Within HSE, a neutral Pd vacancy (V_Pd) (next to 12 Pd) in cubic Pd7Cu (space group Fm-3m) (32-atom cell, Pd-rich) (remark: doubtful: it includes the strain energy of another functional's geometry) is found to have an energy of formation of 1.22 eV.

A (110) film of AuAg8 (about 12 Å thick ({100} on the underlying cubic axes), with Cu for the outermost Ag) was studied in HSE, where its calculated VBM–CBM gap equals 0.00 eV.